Calculated properties

* CsIrS2 (R3m, rhombohedral): HISS calculated minimum direct band gap 3.055 eV
* Cd4MgTe5 (R3m): rVV10 calculated minimum direct band gap 0.662 eV
* SrBO$_3$ (P1): PBEsol calculated minimum direct band gap 4.215 eV
* Fr$_4$AgBr$_3$ (Cmmm): r²SCAN+SOC calculated minimum direct band gap 2.421 eV
* Mg$_2$STe (P3m1): HSE06 calculated minimum direct band gap 2.372 eV
* WAlO$_4$ (C2/m): r²SCAN0 calculated minimum direct band gap 3.361 eV
* LaO$_2$ (C2/m): HSE12 calculated minimum direct band gap 5.888 eV
* Ag$_2$TaAsO$_6$ (P$\bar{1}$): HSE06 calculated minimum direct band gap 3.439 eV
* Fr$_6$H$_2$BrCl$_3$ (Cm), -3% (100) biaxial strain: HSE06 calculated minimum direct band gap 3.606 eV
* Cd$_3$HgTe$_4$ (R3m): HSE12 calculated minimum direct band gap 1.188 eV [measured: Cd0.75Hg0.25Te (alloy, F-43m): optical gap = 1.15 eV (film, electrodeposited as x = 0.72, annealed at 300 C with Hg loss, optical absorption)]
* LiBeAs (P6$_3$/mmc): r2SCAN calculated minimum direct band gap 2.306 eV
* CaAg$_2$GeS$_4$ (I222): evGW0@r²SCAN calculated minimum direct band gap 1.926 eV
* AuBiS$_2$ (R$\bar{3}$m), -1.5% (0001) biaxial strain: GW (G₀W₀@HSE06) calculated minimum direct band gap 2.431 eV
* PbTiF$_6$ (Fm$\bar{3}$m), uniaxial strain ∥ [001]: -3%: HISS calculated minimum direct band gap 5.787 eV
* MgBeGe$_2$P$_4$ (I$\bar{4}$), +2% biaxial strain parallel to (110), zero out-of-plane strain: SCAN0 calculated minimum direct band gap 2.759 eV
* Ba$_4$SSe$_3$ (Cmmm): B1WC calculated minimum direct band gap 2.912 eV
* LaHBrI (P63mc): HSE06+D3 calculated minimum direct band gap 4.516 eV
* GeSbO$_2$I (I4mm): LDA calculated minimum direct band gap 1.679 eV
* BeZnSnPbP4 (I-4), constrained to the BeZnSnPbAs4 lattice: r²SCAN+SOC calculated minimum direct band gap 0.360 eV
* Cs4SiGeS6 (Cm): r2SCAN calculated minimum direct band gap 2.955 eV
* TiSi$_2$C$_3$ (P3m1), under an applied pressure of 5 GPa: HSE06 calculated minimum direct band gap 1.835 eV
* Be$_2$Hg$_2$STe$_3$ (Pmm2), -2% (001) biaxial strain: r²SCAN0 calculated minimum direct band gap 1.821 eV
* Mg$_3$VO$_4$ (P2/c), -1.2% (100) biaxial strain: GW (G₀W₀@r²SCAN) calculated minimum direct band gap 3.404 eV
* AgSn2P3 (Cc): HSE06 calculated minimum direct band gap 0.362 eV
* AlVO$_4$ (C2/m): MS1 calculated minimum direct band gap 2.582 eV
* Ba$_4$SeS$_2$Te (Pmmm), uniaxial strain ∥ [001]: +1%: HSE06 calculated minimum direct band gap 2.647 eV
* CsZn2BO3Cl2 (R32), -0.5% biaxial strain in the (0001) plane: GW (G₀W₀@HSE06) calculated minimum direct band gap 7.551 eV
* orthorhombic ZnSiN2 (Pna21): DSH (remark: doubtful: differences from other cells or methods may come from unequal k-meshes, smearings or other settings) calculated minimum direct band gap 5.873 eV
* BiCuSeO (P4/nmm), -1.5% (001) biaxial strain: r²SCAN0 calculated minimum direct band gap 2.566 eV
* Ga6BAs7 (R3m), on the lattice of Al6BAs7: HSE06 calculated minimum direct band gap 0.595 eV
* GaAlAsSb (Pmm2), under an applied pressure of 1.5 GPa: PBEsol calculated minimum direct band gap 0.322 eV
* AgBC$_4$N$_4$ (P$\bar{4}$3m), uniaxial strain ∥ [001]: -2%: HISS calculated minimum direct band gap 6.776 eV